DFT results

| formula | space group | method | electron mass (along c) [m_e] | electron mass (along a) [m_e] |
|---|---|---|---|---|
| GdO₃Y | Pnma | r2SCAN | 21 | 29 |